First-principles data

| Compound | Symmetry | observed | Functional | Formation energy from the elements [eV per atom] |
|---|---|---|---|---|
| Cr2Mn2Fe2GeSi | P-4m2 | - | r2SCAN meta-GGA | -0.08 |
| Ti2MnB2 | P4/mbm | - | r2SCAN meta-GGA | -0.75 |
| Zr2IrGe | P21/m | - | r2SCAN meta-GGA | -0.93 |
| Sr5Ge2Si | I4/mcm | - | r2SCAN meta-GGA | -0.59 |
| Ca3Rh4Sn2 | C2/m | - | r2SCAN meta-GGA | -0.57 |
| ordered GaSb0.75As0.25 | P-43m | - | r2SCAN+rVV10 | -0.24 |
| Pt3GaB | P21/m | - | r2SCAN meta-GGA | -0.36 |
| CaPt2Zn | R-3m | - | r2SCAN meta-GGA | -0.92 |
| Nb4C2BiS | P-6m2 | - | r2SCAN meta-GGA | -0.62 |
| CaLa4Y3S8 | R-3m | - | r2SCAN meta-GGA | -2.36 |
| ordered La2Ge0.5Si0.5 | Pmmn | - | r2SCAN meta-GGA | -0.59 |
| PdCu8 | I4/mmm | - | r2SCAN meta-GGA | -0.04 |
| CaRh2Sb2 | P4/nmm | - | r2SCAN meta-GGA | -0.74 |
| Ca3Pd6Al2 | Im-3m | - | r2SCAN meta-GGA | -0.81 |
| NbNi12Sb3 | P4/mmm | - | r2SCAN meta-GGA | -0.13 |
| Ta5Mo3 | P4/mmm | - | r2SCAN meta-GGA | -0.17 |
| Zn5In | P4/mmm | - | r2SCAN meta-GGA | 0.09 |
| Ca2LaPd2 | P21/m | - | r2SCAN meta-GGA | -0.60 |
| Cu3CrF8 | C2 | - | r2SCAN+U | -2.07 |
| Ag3NiF6 | P21/c | - | r2SCAN+U | -1.56 |
| Cs2HgPdCl6 | I4/mmm | - | r2SCAN+rVV10 | -1.48 |
| FeNi2AuN | P4/mmm | - | r2SCAN meta-GGA | -0.09 |
| Sc6NiPd5 | Immm | - | r2SCAN meta-GGA | -0.83 |
| Pb3Te2S | Immm | - | r2SCAN+rVV10 | -0.51 |
| CaMg9Rh2 | I41/amd | - | r2SCAN meta-GGA | -0.22 |
| Cs2TaSI5 | I4mm | - | r2SCAN+rVV10 | -1.20 |
| C18H14N4OS | P21 | - | r2SCAN+rVV10 | -0.03 |
| Fr3KCl4 | Cmmm | - | r2SCAN+rVV10 | -2.21 |
| magnesium germanide | P-62m | Mg2Ge (CaF2 type (C1), Fm-3m): formation enthalpy -115 kJ/mol (298 K) | r2SCAN meta-GGA | -0.25 |
| RbAgO | I4/mmm | - | r2SCAN meta-GGA | -0.86 |
| In8Ga3Sn4 | P-4m2 | - | r2SCAN meta-GGA | 0.10 |
| ThGeS4 | I41/amd | - | r2SCAN+rVV10 | -1.28 |